* B solute atom in the [001]-tilt Σ5 (310) symmetric grain boundary of bcc W, areal solute density 1/0.79 nm⁻²: RPBE (remark: the same calculation in r2SCAN missed its lab check) segregation energy from an interstitial site in bulk W (negative if bound) (most stable site) -3.93 eV